Simulation summary

According to HSE06 on r2SCAN geometries, an O atom (bonded to 1 In, 1 Ga and 1 Zn at 1.85 to 2.16 Å) (the lower in coupling of 2 such) in amorphous In-Ga-Zn oxide (In:Ga:Zn = 3:2:1) (defect-free, quenched sample 1) (remark: such values missed their lab check; a learned potential made the glass) has a ¹⁷O NMR quadrupolar coupling parameter C_Q of 5.71 MHz.

According to optB88-vdW//rev-vdW-DF2, Al(C2H5)2 adsorbed on the (100) facet of RuAl with Al as the terminating layer (remark: the same calculation in rev-vdW-DF2 missed its lab check) has a formation energy E_f with respect to solid aluminum and gaseous CH4 and H2 of 2.09 eV.

According to ωB97M-V/C-PCM//B3LYP-D4, the reaction of HCl with GaCl2(H2O)–SbH2 (model compound for GaSb) that cleaves the Ga–Sb linkage in aqueous solution (3 more waters included explicitly, 1 mol dm⁻³ etchant with its components already associated, metal first takes up the new ligand) (remark: this method missed its lab check; includes the metal's uptake of water; the metal may hold too few waters) has a ΔG of the product complex vs. separated reactants (25 °C) of -19.2 kJ mol⁻¹.

According to scalar-relativistic ωB97M-V, an isolated pair of neutral P and Cl atoms (lowest electronic state found, relative to the separate atoms) (remark: not checked against measurements) has an interaction potential at an internuclear distance of 1.6 Å of -0.164 eV and an interaction potential at an internuclear distance of 1.8 Å of -2.885 eV.

At the HSE06 on r2SCAN geometries level, a Ga atom (bonded to 4 O; 3.37 Å from the defect) at interstitial H (charge -1; as a hydroxyl; nearest metals Ga at 2.5 Å, Ga at 2.5 Å, Ga at 2.7 Å, Ga at 3.0 Å and Ga at 3.1 Å) in amorphous In-Ga-O with In:Ga = 1:5 (remark: such values missed their lab check; a learned potential made the glass; metals trap two of the electrons, and in HSE06 such forms are almost never as stable as charge +1; includes a lasting rearrangement of the glass) shows a ⁷¹Ga quadrupolar coupling constant C_Q of -14.7 MHz.

According to PBEsol ΔSCF on r2SCAN+rVV10 geometries, a surface Si atom (bonded to 4 Ni, and to O of the adsorbate; 0.1 Å above the adsorbate-free surface's top heavy atom) beside reacted NO (split into N (on Ni and Si) and O (on Si)) on bare NiSi(010), in the setting Pnma, whose b is the shortest axis (coverage 0.89 per nm²) (remark: its lab check passed, but had no case like this; the thin slab distorts; the surface is metastable, as it has a lower form; other products may be lower) has a Si 2p3/2 BE (vs. EF, one-point calibration to experiment) of 99.97 eV and a Si 2p3/2 chemical shift referenced to the substrate's own Si 2p3/2 line of 0.20 eV.

At the optB88-vdW//rev-vdW-DF2 level, cyclo[C(CH3)CH2CH2CHCH] adsorbed on Ir(111) (remark: the same calculation in rev-vdW-DF2 missed its lab check) shows a formation energy referenced to gas-phase CH4 and H2 of 4.07 eV.

According to RPBE, a single Ru adatom on a single pseudomorphic layer of Pd on W(110) (remark: not checked against measurements; the added element's arrangement is assumed) has an Ea for hopping along the fast-diffusion direction of 0.364 eV.

At the LAK on r2SCAN geometries level, an H atom (neighbours Ga at 1.55 Å (which has 3 O); nearest O at 2.64 and 2.69 Å; H at 2.20 Å) at an O vacancy holding two H (charge 0; as two H on metals; the missing O was bonded to 3 Ga; nearest metals Ga at 1.9 Å, Ga at 2.0 Å, Ga at 2.4 Å, Ga at 3.3 Å and Ga at 3.4 Å) in amorphous Ga-Zn oxide (Ga:Zn = 2:1) (remark: such values missed their lab check, which had only other elements; a learned potential made the glass) shows a ²H quadrupole coupling constant C_Q of 0.081 MHz and an electric-field-gradient (EFG) asymmetry η of 0.10.

At the PBEsol level, interstitial germanium (Ge(i)) diffusion in baddeleyite (zirconium dioxide) (path: the lowest for long-range travel within one plane, charge +4) (remark: a rival form or path lies close; not checked against measurements) shows a lowest eigenvalue of the saddle-point elastic dipole tensor relative to the orientation-averaged ground state (positive for lattice expansion) of -13.9 eV, a middle principal value of the elastic dipole difference between the transition state and the orientational average of the ground state, positive for expansion of 10.3 eV and a max. principal value of the migration dipole tensor, transition state minus orientational average of the ground state (> 0 for expansion) of 16.7 eV.

According to ωB97M-V//ωB97X-D3(BJ), the gas-phase dissociative ionization e⁻ + MnMe(CO)4 → MnMe(CO)3 + CO⁺ + 2 e⁻ (remark: not checked against measurements; a ground state's spin is unsure) has a thermochemical threshold at 0 K of 15.46 eV.

According to HSE06, sulfur at the oxygen position in IGZO [P2/m] (Ga and Zn ordered in rows, charge +3, spin 1/2, on the O site with 3 In and 1 Zn at a mean 2.12 Å, about C1 symmetry, nucleus: O with 2 Zn at 1.85 to 1.97 Å and 1 Ga at 1.86 Å, 3.37 Å from the atom with the most spin) (remark: this charge is never the stable one) has an isotropic ¹⁷O hyperfine constant A_iso of -11.0 MHz, an anisotropic ¹⁷O hyperfine coupling constant b (A∥ = a + 2b) of -6.11 MHz, a ¹⁷O CQ of 4.23 MHz, an EFG asymmetry (Vxx − Vyy)/Vzz of 0.83, a N↑ − N↓ in the atom's Voronoi cell of 0.036 electrons and a local s-channel spin population (PAW-sphere projection) of 0.002 electrons.

According to RPBE on rescaled r2SCAN geometries, carbon trapped by the titanium vacancy in titanium trialuminide [I4/mmm] (C neighbouring 4 Al and 1 Ti, vacancy creation included, C from CH4 precursor giving off H2, Ti removed to its elemental phase) (remark: not checked against measurements; a site further from the vacancy may bind it more) has a solution energy E_sol excluding zero-point energy of 4.67 eV and a solution energy including r2SCAN zero-point energy of 4.12 eV.

At the r2SCAN+rVV10 + harmonic transition-state theory on rescaled rev-vdW-DF2 geometries and vibrations level, inward migration of atomic oxygen at the (110) surface of tantalum (O coverage 1.6 atoms/nm², from the most stable surface site to the most stable subsurface site up to 2.15 Å deep) shows a log₁₀ k (T = 200 °C, k in s⁻¹) of -8.8, a log₁₀ k (T = 300 °C, k in s⁻¹) of -5.0 and a log₁₀ k (T = 400 °C, k in s⁻¹) of -2.3.

At the rev-vdW-DF2 level, adsorbed Al(C2H5) on the Al-terminated γ-TiAl(110) surface shows a shortest Al–Ti bond length between adsorbate and surface of 2.58 Å, a minimum Al-Al bond length between adsorbate and surface of 2.82 Å, an intra-adsorbate Al–C bond length of 1.98 Å, an intra-adsorbate C–H bond length of 1.10 Å and an adsorbate C–C bond length of 1.54 Å.

At the rev-vdW-DF2//r2SCAN+rVV10 level, the reaction Ga* + F* + HCl(g) → GaCl* + HF(g) at a top Ga atom (originally bonded to 5 F) on GaF3(01-12) at its fivefold site (periodic surface cell, 2.01 nm² in area) (remark: not checked against measurements; a state may be metastable) shows a ΔE_uptake of the ligand of -0.07 eV.

According to r2SCAN, cubic ReO3 [Pm-3m] (r2SCAN structure) has a ρ₀λ product (constant mean free path approximation) of 12.9 ×10⁻¹⁶ Ω m².

At the RPBE//rev-vdW-DF2 level, CH2CN adsorbed on the (111) facet of NiSi2 with Si as the terminating layer (remark: the same calculation in rev-vdW-DF2 missed its lab check) shows a formation energy referenced to gas-phase CH4, NH3 and H2 of 3.69 eV.

According to ωB97M-V//r2SCAN+rVV10, BCl3 adsorbed on bare β-Si3N4(0001) (coverage 0.67 per nm², intact) (remark: not checked against measurements; the surface is metastable, as it has a lower form; at best metastable, as a reacted form is lower in r2SCAN+rVV10) has an energy of adsorption, negative when adsorption is favorable of -1.89 eV.

According to ωB97M-V//PBE0-D3(BJ), the gas-phase reaction AlCl2(OiPr) → AlHCl2 + Me2CO (remark: not checked against measurements) has an enthalpy of reaction at 298 K of 175.8 kJ mol⁻¹, a Gibbs energy change on reaction at 298 K and 1 bar of 123 kJ mol⁻¹, a Gibbs energy change on reaction at 500 K and 1 bar of 85 kJ mol⁻¹ and a Gibbs energy change on reaction at 700 K and 1 bar of 48 kJ mol⁻¹.

At the HSE06 ΔSCF on r2SCAN+rVV10 geometries level, an O atom (bonded to H and C, and to Zn of the surface; donating an H bond to O) of intact adsorbed acetic acid on hydroxylated wurtzite ZnO(0001), with 5.6 bridging OH per nm² (coverage 0.92 per nm²) (remark: the slab has an unscreened polarization field; the slab's own field lowers the top's lines by roughly 0.2 eV against the substrate's; at best metastable, as a reacted form is lower; a bond of the surface opens) shows an O 1s BE (vs. E_vac of the adsorbate-free surface, one-point calibration to experiment) of 535.39 eV and an O 1s chemical shift referenced to the substrate's own O 1s line of 2.28 eV.

According to ωB97M-V/SMD//B3LYP-D4, the first transition state in the aqueous cleavage of the Ge-H bond of GeH(SiH3)F-H (a cluster model of SiGe) by HF (3 further explicit waters, etchant at 1 mol/L, associative path; at this point: Ge-F forms and 2 H transfers) has a Ge-H WBO (bond to leaving group) of 0.94, an IAO partial charge of the central Ge of 0.72 e, a net atomic charge of the leaving H from IAO population analysis of -0.11 e and a Wiberg bond index of the forming Ge–F bond of 0.21.

According to r2SCAN, interstitial molybdenum (Mo(i)) diffusion in tungsten mononitride [Pm-3m] has a q_Bader(Mo) at the transition state of 1.10 e, a μ(Mo) at the transition state of 0.01 μB, a relaxation volume at the saddle point of 12.4 Å³, a d_min(Mo-N) at the TS of 2.12 Å and a d_min(Mo-W) at the TS of 2.69 Å.

According to DD-PBE0, substitutional Cl on the O site in amorphous In-Ga-O (In:Ga = 3:1) (per-site values, averaged) (remark: a learned potential made the glass; not checked against measurements; the sites that gave a value needn't be typical) has a reaction energy Er for occupying the vacant O site from ½Cl2 (charge state going from 0 to +1, electron chemical potential at the CBM, negative if downhill) of -1.36 eV.

According to RPBE + dilute-defect thermodynamics, PtAl [P213] (0.2 atomic percent excess aluminum) (remark: the same calculation in r2SCAN missed its lab check on diffusion in compounds) has a Q_eff (E_f + Em) for diffusion via Al vacancies at 300 °C of 3.53 eV, a Q_eff (E_f + Em) for diffusion via Pt vacancies at 300 °C of 2.42 eV, a Q_eff (300 °C, Al antisite-vacancy pair, formation + migration) of 2.43 eV, a Q_eff (300 °C, Pt antisite-vacancy pair, formation + migration) of 6.98 eV, a Q_eff (300 °C, Al interstitial, formation + migration) of 3.64 eV and a Q_eff (300 °C, Pt interstitial, formation + migration) of 5.66 eV.

At the r2SCAN+rVV10 on rev-vdW-DF2 geometries level, an ordered monolayer of the phosphonic acid C11H25O4P (R-PO(OH)2 → RPO3H* + H*, R = 11-hydroxyundecyl, H* on a surface anion) on bare m-WO3(001) surface (molecules packed at 3.69 per nm², 2 to a cell) (remark: not checked against measurements; protons moved, so the layer isn't quite the equation's product) shows a SAM formation energy per molecule vs the unfunctionalized surface and gas-phase precursor (negative if exothermic) of -2.95 eV.

According to HISS, a hafnium vacancy in monoclinic hafnia [P21/c] (total spin moment of 1 μB in the -3 charge state and 0 μB in the -4 charge state) (remark: one charge is never the lowest (negative U); such values missed their lab check) has a luminescence band width at 0 K for capture of an electron by the defect with charge -3 of 0.61 eV.

At the CCSD(T)//ωB97X-D3(BJ) level, the gas-phase dissociative ionization e⁻ + SnCl2Br2 → SnCl2Br + Br⁺ + 2 e⁻ (remark: not checked against measurements) shows a thermochemical threshold at 0 K of 14.70 eV.

At the CCSD(T)//PBE0-D3(BJ) level, the gas-phase reaction GeMe3(OEt) → GeHMe3 + MeCHO (remark: not checked against measurements) shows a single-step enthalpy barrier at 298 K of 262.0 kJ mol⁻¹.

At the HSE06+rVV10 on r2SCAN+rVV10 geometries level, one Cu atom on free-standing monolayer h-BN with a single B vacancy whose 3 rim atoms are replaced by O (adsorbed state, 71-atom supercell of the sheet) shows a HOMO energy relative to the vacuum level on the atom's side of -3.64 eV and a lowest unoccupied eigenvalue aligned to the electrostatic vacuum potential on the atom's side of -1.94 eV.

At the LC-ωPBE-D3(BJ)/SMD//B3LYP-D4 with no outer waters level, the aqueous-phase complex formation equilibrium [In(H2O)6]³⁺ + C7H5N2⁻ ⇄ [In(C7H6N2)(OH)(H2O)4]²⁺ + H2O (ligand, in any protonation state: benzimidazole) (remark: the same calculation in ωB97M-V/SMD missed its lab check; the method's mean absolute error on like measurements is 8.8 log units) shows a log₁₀ K_bind (25 °C) of 23.1.

According to transition-state theory on r2SCAN+rVV10, the reaction CHO2* + H2 → HCOOH + H* at a full inhibitor layer of HCOOH (bound by HCOOH + OH* → CHO2* + H2O; 4.5 per nm²) on amorphous Al2O3 with 7.2 OH/nm² (1.11 nm² supercell, gas pressure 10 Pa) (remark: this method missed its lab check on layers' densities and losses; one patch of a glass that a learned potential made; the loss may only thin the layer; the slab has a lower form) has a log10(net TOF / s⁻¹) at 150 °C, without competing reactions of -20.1, a log10(net TOF / s⁻¹) at 250 °C, without competing reactions of -14.8, a log10(net TOF / s⁻¹) at 350 °C, without competing reactions of -11.2 and a log10(net TOF / s⁻¹) at 450 °C, without competing reactions of -8.7.